Simulation summary

r2SCAN with semicore states run on amorphous In2O3 (a-In2O3), In atom (bonded to 5 O at 2.08 to 2.21 Å) (the highest in coupling of 3 such), defect-free, melt-quenched sample 1 (remark: such values missed their lab check, which had only other elements; a learned potential made the glass) finished: ¹¹⁵In quadrupolar coupling constant C_Q = 193 MHz
LAK on r2SCAN geometries run on amorphous oxide of In and Ga in the atomic ratio 2:1, In atom (with a share of the trapped electrons; neighbours O at 2.10, 2.15, 2.25 and 2.27 Å; nearest metal Ga at 2.60 Å; 4.53 Å from the defect) at interstitial H (charge -1; as a hydroxyl; nearest metals Ga at 2.4 Å, In at 2.7 Å, In at 2.8 Å, In at 2.8 Å and In at 3.2 Å) (remark: such values missed their lab check, which had only other elements; a learned potential made the glass; it may ionize in a larger cell; metals trap two of the electrons, and in HSE06 such forms are almost never as stable as charge +1) finished: ¹¹⁵In quadrupolar coupling constant C_Q = -323 MHz, asymmetry parameter of the nuclear quadrupole interaction = 0.83